Computed values

Ba3BeO4 (R-3c) by r2SCAN → bulk modulus K 75 GPa
Pb₃Sr₃KCl₁₃ (R3, rhombohedral) by r2SCAN → bulk modulus K 30 GPa
Rh2O3(II)-type Cr₂O₃ by r2SCAN → bulk modulus K 238 GPa; vs experiment: Cr2O3 (eskolaite, R-3c): bulk modulus = 222 GPa (isothermal, pressure derivative assumed 4, high-pressure XRD)
NbHf₆GdO₁₆ (P1, triclinic) by r2SCAN → bulk modulus K 174 GPa
ScSi2 (Cmcm) by r2SCAN → bulk modulus K 94 GPa
CrWV₂ (Fm3̄m, cubic) by r2SCAN → bulk modulus K 166 GPa
PdPtSi2 (Pmc21) by r2SCAN → bulk modulus K 175 GPa
Rh₂Pd₂CsO₈ (P2₁/m, monoclinic) by r2SCAN → bulk modulus K 49 GPa